formula	symmetry	system	theory	remark	result
TaTiV<sub>2</sub>Pd<sub>12</sub>	No. 139	-	DFT-LDA	doubtful: the average over energy may be far from the value at the Fermi level itself, and can even change the other way	spin polarization near the Fermi level 72.01 %
In<sub>2</sub>Al<sub>3</sub>N<sub>3</sub>P<sub>2</sub>	No. 160	under uniaxial strain of +3% in the [0001] direction	SCAN+rVV10	-	DOS within ~0.2 eV of E<sub>F</sub> 0.083 states/eV per atom
V2MnSn5Si	C2	-	GGA-PBEsol	-	V/N 18.1 Å³ per atom
TaNb<sub>2</sub>N<sub>3</sub>	No. 71	under 1.5 GPa	GGA-PBEsol	-	V/N 10.5 Å³ per atom
NbIr<sub>2</sub>Al	No. 225	-	MS1	-	V/N 15.1 Å³ per atom
LaLuO<sub>3</sub>	No. 156	+0.8% (11-20) biaxial strain	r²SCAN	-	V/N 14.7 Å³ per atom
NbSn4	I-42m	on the lattice of VSn4	DFT-LDA	-	calculated energy band gap 0.00 eV
Zr2VS2Se4	P3m1	-	rVV10	-	bulk modulus B 37 GPa
SrGa<sub>2</sub>PtO<sub>6</sub>	No. 148	-	MACE-MPA-0 (machine-learned potential)	-	V/N 14.0 Å³ per atom
Hf4Co3Au	Pm	-	SevenNet-l3i5 (machine-learned potential)	-	lowest Γ-point phonon frequency excluding acoustic modes (imaginary reported as negative) 47.19 1/cm
CdMg3O4	R-3m	-	AK13	doubtful	harmonic mean of the directional hole effective masses 1.201 m₀
HfZr<sub>5</sub>C<sub>6</sub>	No. 12	+1.5% (100) biaxial strain	r²SCAN	-	DOS within ~0.4 eV of E<sub>F</sub> 0.140 states/eV per atom; strain energy 9.108 meV/atom; mean in-plane stress σ<sub>∥</sub> (positive = tensile) 7.381 GPa
Sn<sub>3</sub>Ge<sub>7</sub>	No. 119	-	PET-OMat-S (machine-learned potential)	-	bulk modulus B 48 GPa
C6H7FO3	P1	at 1 GPa	r2SCAN+rVV10	-	calculated energy band gap 5.41 eV
CO<sub>2</sub>	No. 136	-	r2SCAN+D3(BJ)	-	calculated E<sub>g</sub> (direct) 7.740 eV
TaCo	Immm	-	r²SCAN	-	V/N 14.2 Å³ per atom
YbLa<sub>2</sub>O<sub>4</sub>I	No. 123	+1% (001) biaxial strain	HSE	-	cell parameter a 4.048 angstrom; unit cell dimension c 9.640 angstrom; ρ<sub>calc</sub> 6.745 g/cc; average nearest-neighbor distance 2.479 angstrom; min. I–1NN distance 3.779 angstrom; maximum first-shell I–neighbour separation r<sub>max</sub> 4.048 angstrom
Zn<sub>2</sub>Si<sub>2</sub>As<sub>3</sub>Sb	No. 5	-	GGA-PBEsol	-	shear sound speed (polycrystalline) 2.876 km/s; Debye temperature from elastic constants 335.9 K
MgSi2O5	Cmcm	-	MACE-MPA-0 (machine-learned potential)	-	heat of formation -2.73 eV atom⁻¹
NaLi2MoO4	I-42m	on the lattice of NaLi2CrO4	r2SCAN+rVV10	-	magnetization M 0.12 Bohr magnetons per atom
YCuS2	C2/m	on the lattice of YCuSe2	HSE	-	calculated energy band gap 2.81 eV
RuNiPd<sub>4</sub>	No. 38	-	r²SCAN	-	ρ<sub>calc</sub> 11.27 g/cc; average nearest-neighbor distance 2.677 angstrom; cell parameter a 4.488 angstrom; lattice parameter b 2.729 angstrom; unit cell dimension c 14.08 angstrom; mean Ru-site bond distance (CN = 12) 2.746 angstrom
ZnHg2S2Se	C2	-	DFT-LDA	-	calculated energy band gap 0.73 eV
TaSn<sub>2</sub>PtS<sub>8</sub>	No. 156	keeping the TaSn<sub>2</sub>PtSe<sub>8</sub> lattice	r2SCAN+rVV10	-	DOS within ~0.4 eV of E<sub>F</sub> 0.230 states/eV per atom